First-principles data

short-circuited metal-insulator-metal stack (metal: Mo(110), insulator: wurtzite Al₀.₆₇Sc₀.₃₃N(0001)), 8 cation planes thick, ordered alloy with zigzag chains of the rarer cation, bcc Mo strained to fit the film, abrupt single-domain model, with 1/3 N removed and 1/3 O added for each outermost cation at its top interface, polarized away from the top interface, at the interface that the polarization points away from by r2SCAN+rVV10 (remark: not checked against measurements) → areal density of contacts from the film's Al to the electrode's Mo 12.1 per nm², shortest length of contacts from the film's Al to the electrode's Mo 2.69 Å, mean length of contacts from the film's Al to the electrode's Mo 3.02 Å, areal density of contacts from the film's Sc to the electrode's Mo 13.3 per nm², shortest length of contacts from the film's Sc to the electrode's Mo 2.70 Å, mean length of contacts from the film's Sc to the electrode's Mo 3.22 Å